Computed values

We ran r2SCAN+rVV10 on the reaction [C6H6N]* + GaCl3 → Cl* + [C6H6N]GaCl2 at a full inhibitor layer of aniline (bound by aniline + OH* → C6H6N* + H2O; 4.2 per nm²), less one molecule per cell, on amorphous HfO2 with 6.7 OH per 100 Å² of surface (in-plane cell area 1.19 nm²) (remark: not checked against measurements; in the adsorbed product the ligand only bridges to the surface; one patch of a glass that a learned potential made) and found that its reaction energy (from the separated reactants to the adsorbed products) is -1.02 eV.